First-principles data

alpha-gallium nitride, Ti(Ga), charge 0, spin 1/2, about Cs symmetry, nucleus: Ga with 4 N at 1.94 to 1.96 Å, 3.23 Å from the atom with the most spin, mean of 2 alike by DD-PBE0 on HSE06 geometries (remark: the isotropic part lacks core polarization) -> isotropic hf interaction constant a of ⁶⁹Ga 47.6 MHz, ⁶⁹Ga anisotropic hyperfine parameter b (A∥ = a + 2b) 2.21 MHz